First-principles data

r2SCAN run on trigonal WSiC2 [P3m1, trigonal] finished: density of electronic states g(E) within roughly 0.2 eV on either side of the Fermi level = 0.253 states/eV per atom, Fermi-surface average of v_F = 4.816 10⁵ m/s, G_Hill = 120.4 GPa, polycrystalline Young's modulus (Hill) = 308.6 GPa, elastic constant C11 = 426.4 GPa, elastic constant C12 = 134.9 GPa
LDA run on AuCu3-type YIn3 [Pm-3m], -0.5% biaxial strain in the (001) plane finished: density of electronic states g(E) within roughly 0.2 eV on either side of the Fermi level = 0.436 states/eV per atom, Fermi-surface average of v_F = 7.387 10⁵ m/s
PBE run on Nb2GaC MAX phase finished: density of electronic states g(E) within roughly 0.2 eV on either side of the Fermi level = 0.428 states/eV per atom
PBEsol run on hcp Cd, 1 GPa finished: density of electronic states g(E) within roughly 0.2 eV on either side of the Fermi level = 0.273 states/eV per atom
r2SCAN+SOC run on tetragonal LaC2, +1.2% isotropic strain within the (001) plane finished: density of electronic states g(E) within roughly 0.2 eV on either side of the Fermi level = 0.333 states/eV per atom, Fermi-surface average of v_F = 7.396 10⁵ m/s, strain energy E_s = 3.172 meV atom⁻¹, average in-plane stress (σ_xx + σ_yy)/2 (tensile > 0) = 2.407 GPa
AM05 run on CsCl-type RhAl, 1.5 GPa finished: density of electronic states g(E) within roughly 0.2 eV on either side of the Fermi level = 0.258 states/eV per atom, Fermi-surface average of v_F = 5.801 10⁵ m/s, direction-averaged Drude plasma frequency = 4.931 eV, ⟨ρλ⟩ (orientational average) = 17.00 10⁻¹⁶ Ω m²
PBE run on trigonal Pt2In3 [P-3m1, trigonal] finished: density of electronic states g(E) within roughly 0.2 eV on either side of the Fermi level = 0.224 states/eV per atom
PBEsol run on A15 Mo3Al [Pm-3n], on the lattice of Mo3Ga finished: density of electronic states g(E) within roughly 0.2 eV on either side of the Fermi level = 0.418 states/eV per atom
PBEsol run on cubic ReO3 [Pm-3m], at 5 GPa finished: density of electronic states g(E) within roughly 0.2 eV on either side of the Fermi level = 0.211 states/eV per atom, Fermi-surface average of v_F = 8.952 10⁵ m/s, G_Hill = 134.5 GPa, polycrystalline Young's modulus (Hill) = 348.2 GPa, elastic constant C11 = 720.9 GPa, elastic constant C12 = 62.79 GPa; vs expt.: ReO3 (ReO3 type, Pm-3m) at ambient pressure: C11 = 570 GPa (single crystal, 303 K, free vibration resonance), C12 = 7 GPa (single crystal, 303 K, free vibration resonance); ReO3 (cubic, Pm-3m) at ambient pressure: shear modulus = 110.4 GPa (300 K, Hill average from single-crystal elastic constants, ultrasonic pulse)
LDA run on γ-CuTi-type ZrAg, under uniaxial strain of +2.4% in the [110] direction finished: density of electronic states g(E) within roughly 0.2 eV on either side of the Fermi level = 0.558 states/eV per atom, Fermi-surface average of v_F = 4.797 10⁵ m/s, strain energy E_s = 5.302 meV atom⁻¹, uniaxial stress (tension positive) = 3.737 GPa
r2SCAN run on Nb2WCN2 [P-6m2] finished: density of electronic states g(E) within roughly 0.2 eV on either side of the Fermi level = 0.233 states/eV per atom, direction-averaged Drude plasma frequency = 2.060 eV, bare in-plane plasma frequency ω_p,ab = 2.466 eV, ω_p ∥ c = 0.752 eV, ⟨ρλ⟩ (orientational average) = 33.55 10⁻¹⁶ Ω m², basal-plane ρλ = 23.32 10⁻¹⁶ Ω m²
PBE run on B2 TiRu [Pm-3m, cubic], 1.5 GPa finished: density of electronic states g(E) within roughly 0.2 eV on either side of the Fermi level = 0.258 states/eV per atom, Fermi-surface average of v_F = 7.107 10⁵ m/s, direction-averaged Drude plasma frequency = 4.800 eV, ⟨ρλ⟩ (orientational average) = 15.10 10⁻¹⁶ Ω m²
PBE run on rock-salt ZrC, 6 GPa finished: density of electronic states g(E) within roughly 0.2 eV on either side of the Fermi level = 0.152 states/eV per atom, Fermi-surface average of v_F = 5.617 10⁵ m/s, direction-averaged Drude plasma frequency = 3.183 eV, ⟨ρλ⟩ (orientational average) = 31.34 10⁻¹⁶ Ω m²
r2SCAN run on tetragonal TiAlN2 [P4/nmm, tetragonal], with the lattice vectors of ScAlN2 finished: density of electronic states g(E) within roughly 0.2 eV on either side of the Fermi level = 0.245 states/eV per atom
PBEsol run on AuGa2 [Fm-3m], +3% uniaxial strain along [001], other dimensions held finished: density of electronic states g(E) within roughly 0.2 eV on either side of the Fermi level = 0.321 states/eV per atom, Fermi-surface average of v_F = 11.02 10⁵ m/s, direction-averaged Drude plasma frequency = 7.571 eV, bare in-plane plasma frequency ω_p,ab = 7.502 eV, ω_p ∥ c = 7.708 eV, ⟨ρλ⟩ (orientational average) = 10.23 10⁻¹⁶ Ω m²
vdW-DF2 run on NaTl-type LiGa, -3% (001) biaxial strain, out-of-plane dimension fixed (remark: doubtful) finished: density of electronic states g(E) within roughly 0.2 eV on either side of the Fermi level = 0.158 states/eV per atom